Simulation summary

- cubic WFeSn [F-43m]: r2SCAN conduction-band density-of-states effective mass 0.48 m_0, conduction-band effective DOS at room temperature 8.5e+18 cm⁻³, E_CB2 − E_CB1 0.83 eV, hole effective mass 1.0 m_0, m*_DOS,h 4.6 m_0, valence band effective density of states N_v at room temperature 2.5e+20 cm⁻³
- triclinic C18H4Cl4N4S4 [P-1]: r²SCAN+rVV10 conduction-band density-of-states effective mass 4.4 m_0, conduction-band effective DOS at room temperature 2.3e+20 cm⁻³, E_CB2 − E_CB1 0.19 eV, hole effective mass 1.2 m_0, m*_DOS,h 2.1 m_0, valence band effective density of states N_v at room temperature 7.8e+19 cm⁻³
- monoclinic Rb2K3NaCl6 [C2/m]: r²SCAN+rVV10 conduction-band density-of-states effective mass 0.44 m_0, conduction-band effective DOS at room temperature 7.3e+18 cm⁻³, E_CB2 − E_CB1 1.95 eV, hole effective mass 4.8 m_0, m*_DOS,h 6.2 m_0, valence band effective density of states N_v at room temperature 3.9e+20 cm⁻³
- Cu2In2TeS3 [C2]: r2SCAN conduction-band density-of-states effective mass 0.080 m_0, conduction-band effective DOS at room temperature 5.7e+17 cm⁻³, E_CB2 − E_CB1 1.68 eV, hole effective mass 0.88 m_0, m*_DOS,h 1.3 m_0, valence band effective density of states N_v at room temperature 3.9e+19 cm⁻³
- hexagonal BaSrMn2O6 [P6_3/mmc]: r²SCAN+U conduction-band density-of-states effective mass 3.2 m_0, conduction-band effective DOS at room temperature 1.4e+20 cm⁻³, splitting between the lowest CB and the next like-spin CB 0.00 eV, hole effective mass 2.0 m_0, m*_DOS,h 1.8 m_0, valence band effective density of states N_v at room temperature 6.1e+19 cm⁻³
- triclinic CuCd2(PO4)2 [P-1]: r2SCAN conduction-band density-of-states effective mass 25 m_0, conduction-band effective DOS at room temperature 3.1e+21 cm⁻³, splitting between the lowest CB and the next like-spin CB 1.15 eV, hole effective mass 4.4 m_0, m*_DOS,h 6.1 m_0, valence band effective density of states N_v at room temperature 3.8e+20 cm⁻³
- triclinic C24H23NO5S [P1]: r²SCAN+rVV10 conduction-band density-of-states effective mass 10 m_0, conduction-band effective DOS at room temperature 8.3e+20 cm⁻³, E_CB2 − E_CB1 1.31 eV, hole effective mass 28 m_0, m*_DOS,h 14 m_0, valence band effective density of states N_v at room temperature 1.3e+21 cm⁻³
- BaCuSiTe3 [Pc]: r²SCAN+rVV10 conduction-band density-of-states effective mass 2.4 m_0, conduction-band effective DOS at room temperature 9.1e+19 cm⁻³, E_CB2 − E_CB1 0.03 eV, hole effective mass 1.3 m_0, m*_DOS,h 1.6 m_0, valence band effective density of states N_v at room temperature 5e+19 cm⁻³
- triclinic Gd3NbO7 [P-1]: r2SCAN conduction-band density-of-states effective mass 3.7 m_0, conduction-band effective DOS at room temperature 1.8e+20 cm⁻³, splitting between the lowest CB and the next like-spin CB 0.08 eV, separation between E_c↑ and E_c↓ 0.00 eV, hole effective mass 4.0 m_0, m*_DOS,h 2.7 m_0
- monoclinic BaMoF7 [P2_1/c]: r²SCAN+U conduction-band density-of-states effective mass 26 m_0, conduction-band effective DOS at room temperature 3.4e+21 cm⁻³, splitting between the lowest CB and the next like-spin CB 0.00 eV, separation between E_c↑ and E_c↓ 0.55 eV, hole effective mass 45 m_0, m*_DOS,h 14 m_0
- triclinic C18H14O3 [P-1]: r²SCAN+rVV10 conduction-band density-of-states effective mass 3.6 m_0, conduction-band effective DOS at room temperature 1.7e+20 cm⁻³, E_CB2 − E_CB1 0.44 eV, hole effective mass 8.4 m_0, m*_DOS,h 6.9 m_0, valence band effective density of states N_v at room temperature 4.5e+20 cm⁻³
- CsNdTe2 [R-3m]: r²SCAN+rVV10 conduction-band density-of-states effective mass 1.2 m_0, conduction-band effective DOS at room temperature 3.4e+19 cm⁻³, E_CB2 − E_CB1 2.01 eV, hole effective mass 0.56 m_0, m*_DOS,h 1.1 m_0, valence band effective density of states N_v at room temperature 2.9e+19 cm⁻³